First-principles data

PdNi2Au2In (space group P3m1); DFT-PBEsol (remark: doubtful: the cells may differ in a second way, such as a distortion that only some of them made, so their differences needn't come from the stated change); reflectance at 589 nm: 58.01 %; n(589 nm): 2.669; optical constant k at λ = 589 nm: 3.459; n(193 nm): 1.568; optical constant k at λ = 193 nm: 1.680
Y4Pd2ZnGa (space group R-3m), on the lattice of Y4Cu2ZnGa; DFT-r2SCAN; computed electronic band gap: 0.00 eV